Ni<sub>2</sub>CuAl<sub>4</sub> [Amm2, orthorhombic], (010) face, 6.9 Å film; HSE06; density of states within about 0.2 eV of the Fermi energy: 0.348 states/eV per atom
ordered Hf<sub>0.5</sub>Zr<sub>0.5</sub>N [C2/m, monoclinic]; r2SCAN+rVV10; density of states within about 0.2 eV of the Fermi energy: 0.241 states/eV per atom
Hf<sub>3</sub>Se<sub>4</sub> [C2/m, monoclinic]; HISS; density of states within about 0.2 eV of the Fermi energy: 0.377 states/eV per atom
Co<sub>2</sub>PdNi<sub>2</sub> [R-3m, rhombohedral]; LDA; density of states within about 0.2 eV of the Fermi energy: 1.285 states/eV per atom; spin polarisation near the Fermi level: -69.74 %; highest spin moment of any atom: 1.648 μB